r²SCAN predicts that neutral Vac_In (site 6 of 6) in triclinic AsIn2N (P1) (24 atoms/cell) (remark: doubtful: the moment doesn't fit the electron count, so bands are partly filled on this k-mesh) has a net spin moment of the cell of 2.333 μB and a largest spin moment on one atom of 0.644 μB.
PBEsol predicts that Mn_Sc in monoclinic AlIn2O6Sc (C2/m) (1 in every 4 substituted) has a net spin moment of the cell of 4 μB and a largest spin moment on one atom of 3.317 μB.
PBEsol predicts that Mg_In (site 2 of 2) in rhombohedral Al3As4In2P (R3m) (1 in every 8 substituted) (remark: doubtful: the moment doesn't fit the electron count, so bands are partly filled on this k-mesh) has a net spin moment of the cell of 0.548 μB and a largest spin moment on one atom of 0.053 μB.
r2SCAN+D3(BJ)-ATM gives Nb_Zr (next to 4 S and 2 Se) in monoclinic SSeZr (Pm) (1 in every 8 substituted) (remark: doubtful) a net spin moment of the cell of 1 μB and a largest spin moment on one atom of 0.572 μB.
PBEsol predicts that neutral Vac_Fe (next to 2 Mn and 6 Si) in trigonal FeMnSi (P3m1) (36 atoms/cell) (remark: not the ground state) has a net spin moment of the cell of 10.06 μB and a largest spin moment on one atom of 2.133 μB.
PBEsol predicts that Se_Br in monoclinic Br2CoH4O2 (C2/m) (1 in every 6 substituted) has a net spin moment of the cell of 7.991 μB and a largest spin moment on one atom of 2.427 μB.
OFR2 predicts that neutral Al_P (site 2 of 6) in trigonal Al2GaP3 (P3m1) (48 atoms/cell) (remark: doubtful) has a net spin moment of the cell of 0.222 μB and a largest spin moment on one atom of 0.029 μB.
HSE06 predicts that Pt_Pd (next to 5 Mn and 9 Pd) in tetragonal Mn2Pd3 (I4/mmm) (16.7% Pt doping) (remark: not the ground state) has a net spin moment of the cell of 19.07 μB and a largest spin moment on one atom of 4.403 μB.